Calculated properties

Task: estimate the RPBE at r2SCAN's lattice result for C on Al's site next to a vacancy of Al in alpha-Al2O3 in R-3c (charge +3, C3 symmetry, local vibrational mode: the highest of 2, 2-fold degenerate) (remark: its lab check passed, but had no case like this; the ground state's spin is unsure).
Answer: harmonic vibrational wavenumber 1455 cm⁻¹

Task: estimate the ωB97M-V/SMD//B3LYP-D4 result for the aqueous cleavage of the Ge-Ge bond of Ge(OGeH3)3-GeH3 (a cluster model of germanium under its native oxide) by F⁻ (3 further explicit waters, etchant at 1 mol/L, associative path) (remark: this method missed its lab check; no saddle was found, so a constrained structure stands in for it).
Answer: electronic energy of the second transition state (Ge–Ge bond breaking) with respect to the isolated reactants 57.8 kJ mol⁻¹

Task: estimate the HISS result for interstitial O near the interface of SiO2 on the polar faces of Al0.25Ga0.75N (5.1 Å into the Al0.25Ga0.75N from interface 2, the N face, (000-1), of Al0.25Ga0.75N against SiO2, bonded to 2 Al + 2 Ga at charge +2, bonded to 3 Al at charge -2) (remark: one site in one model; not converged with the cell's size; the same calculation in HSE06 missed its lab check).
Answer: thermodynamic charge-state transition energy (0/-2) from the valence band top of Al₀.₂₅Ga₀.₇₅N 3.09 eV

Task: estimate the r²SCAN result for an added Cd atom in Ta2AlC in P63/mmc (having taken the site of one Al, which it pushed off).
Answer: μ(Cd) 0 Bohr magnetons, V_rel 16.7 Å^3, shortest cadmium-tantalum distance 2.88 angstrom and shortest cadmium-aluminum distance 3.02 angstrom

Task: estimate the GGA-PBEsol result for monoclinic (P21/c) ZrO2 with Sc on 6.25% of the cation sites and Mo on 3.12% of the cation sites (stress-free, one quasi-random Zr29Sc2MoO64 cell) (remark: not checked against measurements).
Answer: ΔE relative to the polar Pca2_1 phase -51.2 meV per formula unit

Task: estimate the PBEsol on HSE06 geometries result for the Hg_{Ge} defect in germanium (at the measured lattice, charge 0, spin 1, about C3v symmetry, nucleus: Ge with 4 Ge at 2.44 to 2.45 Å, 6.24 Å from the atom with the most spin, mean of 3 alike) (remark: the ground state is unsure; probably depends on the cell's size; sensitive to the k-mesh; the isotropic part lacks core polarization).
Answer: isotropic hyperfine coupling A_iso of the ⁷³Ge nucleus -1.27 MHz and ⁷³Ge dipolar hyperfine constant T (A∥ = a_iso + 2T) -0.55 MHz

Q: What does optB86b-vdW on r2SCAN geometries give for Rh migration by the vacancy mechanism in W2C in P-31m (on W's site, paired with a vacancy of W, rich limits set by the pure elements or spontaneous vacancies, ignoring other compounds) (remark: the same calculation in r2SCAN missed its lab check; diffusion in real samples may be far faster)?
A: The activation energy of diffusion with equilibrium vacancies, W-rich is 4.27 eV and the activation energy of diffusion with equilibrium vacancies, C-rich is 4.19 eV.

Task: estimate the DD-PBE0 on HSE06 geometries result for Si_{C}–S_{C} in carbon in No. 227 (charge -1, spin 1/2, about Cs symmetry, nucleus: Si with 3 C at 1.72 to 1.73 Å and 1 S at 1.93 Å, part of the defect, 2.73 Å from the atom with the most spin) (remark: the isotropic part lacks core polarization).
Answer: Si-29 contact hyperfine constant -33.1 MHz and anisotropic ²⁹Si hyperfine constant b (A∥ = a + 2b) -1.14 MHz

Task: estimate the r2SCAN on r2SCAN+rVV10 geometries result for reacted Si2H6 (split into SiH3 (on Si) and H4OSi (with OH from the slab, with no bond to the surface)) on Si0.5Ge0.5(100), with OH on each dimer's Si and H on its Ge, on alternate sides of the row (coverage 0.82 per nm²) (remark: one random arrangement of the alloy; other products may be lower).
Answer: vacuum level (VL) shift due to the adsorbate, referenced to the adsorbate-free surface 0.05 eV

Task: estimate the B3LYP-D4/C-PCM result for the H₃PO₄-facilitated splitting of the Si–N linkage of Si(NHSiH₃)₂(NH₂)-NHSiH₃ (a molecular model of silicon nitride) by water in aqueous media (associative pathway, 3 additional explicit waters, etchant concentration 1 mol/L) (remark: this method missed its lab check; another of the molecules may react from a side branch more easily; ωB97M-V's Si-N barriers are far below those from measured etch rates).
Answer: Gibbs free energy increase at 25 °C between the two points that define the ωB97M-V barrier 45.4 kJ mol⁻¹

Task: estimate the HSE06 on r2SCAN+rVV10 geometries result for wurtzite GaN alloyed with Zn and Ti at 16.7% and 16.7% of the cation sites, respectively ((0001) film, 0% biaxial strain, one Ga₃₂Zn₈Ti₈N₄₈ SQS, lowest-barrier unconstrained switching path found, 48 f.u.) (remark: not checked against measurements).
Answer: polarization switching barrier 90.8 meV per formula unit

Task: estimate the r2SCAN molecular dynamics result for the recoil ejection of SiBr from the surface of Si(100)(2×1) with H–Si–Si–H dimers after replacement of H by Br to a coverage of 6.8 × 10¹⁴ atoms/cm² (COM kick to SiBr along the outward normal, E_recoil = 16.44 eV, 3 Si-Si bonds to slab, group's Si at depth 2.10 Å from topmost atom, A_cell = 1.18 nm², T = 0 K, one run).
Answer: spin magnetic moment within the atom-centered spheres of the SiBr at 9.62 fs into the trajectory 0.00 Bohr magnetons, spin magnetic moment within the atom-centered spheres of the SiBr at 19.75 fs into the trajectory 0.00 Bohr magnetons, spin magnetic moment within the atom-centered spheres of the SiBr at 30.22 fs into the trajectory 0.00 Bohr magnetons, spin magnetic moment within the atom-centered spheres of the SiBr at 43.05 fs into the trajectory 0.22 Bohr magnetons, spin magnetic moment within the atom-centered spheres of the SiBr at 54.62 fs into the trajectory 0.14 Bohr magnetons and spin magnetic moment within the atom-centered spheres of the SiBr at 66.84 fs into the trajectory 0.12 Bohr magnetons

Task: estimate the r2SCAN on r2SCAN+rVV10 geometries result for a surface O atom (bonded to 2 Hf, and to Hf of the adsorbate; accepting an H bond from O; 0.4 Å below the adsorbate-free surface's top heavy atom) beside intact adsorbed HfCl4 on aminated (001) surface of monoclinic HfO₂ with 3.8 bridging NH₂ and 3.8 bridging OH groups per nm² (adsorbed at an areal density of 0.95/nm²) (remark: the surface is metastable, as it has a lower form).
Answer: Bader charge on O in the ground state -1.30 e and q_Bader(O) with the core hole (hole charge included) -0.80 e

Task: estimate the r2SCAN+rVV10 result for the band of the bend of NH bonded to two Si (the lower in wavenumber of 2 such; one mode per cell) at the reacting site after the step N-H* + SiHCl3 → N-SiHCl2* + HCl on β-Si₃N₄(0001) (NH₂: 6.0 nm⁻², NH: 6.0 nm⁻²) (A_cell = 1.5 nm²) (remark: such values missed their lab check in r2SCAN+rVV10; the product may have lower forms).
Answer: ω_harm 911 cm⁻¹ and harmonic frequency of the deuterated isotopologue (D replacing H) 664 cm⁻¹

Q: What does r2SCAN molecular dynamics give for one impact of a neutral 25 eV F atom on MoS₂ in the monolayer limit (incidence along the surface normal, lateral distance 1.44 Å to one S at the top and 1.89 Å to another S at the top, slab temperature 0 K) (remark: not checked against measurements; one trajectory, not a mean)?
A: The number of substrate bonds left broken is 0.00.

Q: What does rev-vdW-DF2 give for the splitting of surface-bound CH₃NH into surface-bound CH₃ and NH on the Si-terminated (210) face of HfSi (b shortest, a longest)?
A: The stretched C-N bond length in the TS geometry (bond breaking) is 1.96 angstrom, the magnitude of the imaginary vibrational wavenumber at the saddle point, slab kept rigid is 655 cm⁻¹, the net Bader charge on the adsorbate in the activated complex is -1.07 e and the zero-point energy correction to the forward activation energy is -0.15 eV.

Q: What does HSE06 on r2SCAN geometries give for a Zn atom (bonded to 4 O; 3.58 Å from the defect) at an O vacancy (charge +2; the missing O was bonded to 2 In and 2 Zn; nearest metals In at 2.1 Å, In at 2.2 Å, Zn at 2.4 Å, Zn at 2.7 Å and Zn at 3.3 Å) in amorphous oxide of In and Zn in the atomic ratio 1:1 (remark: such values missed their lab check; a learned potential made the glass)?
A: The ⁶⁷Zn quadrupole coupling constant (C_Q) is 24.7 MHz.

Q: What does r²SCAN give for interstitial C next to interstitial O in 4H-SiC in P63mc (4H polytype, charge -1, Cs symmetry, local vibrational mode: the 5th highest of 5 found about its light atoms, in a phonon gap)?
A: The kinetic energy fraction of the mode localized on the larger contributor of the 2 Si neighbors at 1.83 Å from the defect C is 0.03 and the lower of the kinetic energy distribution (KED) fractions for the 2 silicon atoms 1.83 Å from the defect's carbon is 0.03.

Q: What does HSE give for the Mn_{Zn} defect in IGZO in No. 160 (modeled as ordered, net defect charge +3 e, N↑ − N↓ = 2) (remark: its small supercell probably lowers the symmetry)?
A: The smallest eigenvalue of the on-site force-constant matrix of Mn is 24.3 eV/Å², the intermediate principal on-site spring constant k_mid of manganese is 46.5 eV/Å² and the Mn self-force constant along the stiffest principal axis is 46.6 eV/Å².

Task: estimate the B3LYP-D4/C-PCM result for the second intermediate in the aqueous cleavage of the Si-O bond of SiF3-OH by H2PO4⁻ (3 further explicit waters, etchant at 1 mol/L, associative path; at this point: adduct).
Answer: length of the Si–O bond to the leaving group 1.848 angstrom

Task: estimate the r2SCAN molecular dynamics result for the recoil ejection of Mg from the surface of initially bare MgO(100) surface with O replaced by 2 F (2.8 per nm²) (single recoil event of 16.22 eV, outermost Mg knocked outward at 0° to the surface normal, 4 Mg-F bonds to the substrate, 1.41 nm² supercell at 0 K).
Answer: normal component of the Mg kinetic energy after 4.79 fs 15.49 eV, normal component of the Mg kinetic energy after 9.8 fs 13.13 eV, normal component of the Mg kinetic energy after 14.41 fs 10.33 eV, normal component of the Mg kinetic energy after 20.87 fs 6.99 eV, normal component of the Mg kinetic energy after 28.7 fs 4.94 eV and normal component of the Mg kinetic energy after 36.25 fs 3.86 eV

Q: What does r2SCAN+rVV10 give for Ba-doped polar orthorhombic Hf₀.₅Zr₀.₅O₂ (Pca2₁) with Ba on 6.25% of cation sites and charge-compensating vacancies on 3.12% of O sites ((001) film, εxx = εyy = 0%, single SQS cell (Hf₁₅Zr₁₅Ba₂O₆₂))?
A: The volume/cation is 34.15 Å^3, the mean polar displacement of the anions from their fluorite sites is 0.295 angstrom and the mean in-plane stress (tensile positive) is 0.0 GPa.

Task: estimate the LC-ωPBE-D3(BJ)/SMD//B3LYP-D4 result for the aqueous oxidation of the Si-P bond of SiH2(OH)-PH2 (a cluster model of phosphorus-doped silicon) by H2O2 with NH3 (stepwise oxidation by 1 molar preassociated etchant with 3 added explicit waters) (remark: this method missed its lab check).
Answer: ΔG of the reactant complex vs. separated reactants (25 °C) 15.6 kJ mol⁻¹, relative Gibbs energy of TS1 (Si-O formation, 25 °C, separated reactants taken as zero) 55.1 kJ mol⁻¹, G_rel of the intermediate (adduct, 25 °C, separated reactants as reference) 26.3 kJ mol⁻¹, Gibbs free energy change from the free reactants to the second transition state (P–O bond forms as the Si–P and O–O bonds break and hydrogen is transferred) at 25 °C 73.5 kJ mol⁻¹ and Gibbs free energy of the product complex relative to the separated reactants at 25 °C -362.6 kJ mol⁻¹

Q: What does r2SCAN ΔSCF on r2SCAN+rVV10 geometries give for an N atom (bonded to 2 C and Hf) of intact adsorbed Hf(NEtMe)4 on TiN(100) (clean surface) (adsorbed at an areal density of 0.56/nm²) (remark: not checked against measurements)?
A: The initial-state part of the N 1s shift (relative to N bonded to 2 C and Hf in gaseous Hf(NEtMe)4, after adding the adsorbate-free surface's work function) is 0.10 eV.